Simulation summary

* bare Ge(100) p(2×2) surface with tilted dimers, surface Ge atom (bonded to 3 Ge, and to N of the adsorbate; 0.6 Å below the adsorbate-free surface's top heavy atom) beside intact adsorbed benzotriazole, adsorbate coverage of 0.78 per nm²: HSE06 ΔSCF on r2SCAN+rVV10 geometries (remark: its lab check passed, but had no case like this; a 3p hole stands in for the 3d one) core-level Ge 3d5/2 binding energy (from the vacuum level of the adsorbate-free surface, calibrated to one measured line) 34.27 eV, core-level Ge 3d5/2 binding-energy shift (relative to the substrate's own line) 0.45 eV